* BAl6N6As (R3m, rhombohedral): PET-OMAD-S (machine-learned potential) (remark: without LO-TO splitting) highest optical phonon frequency at Γ 1097 cm^-1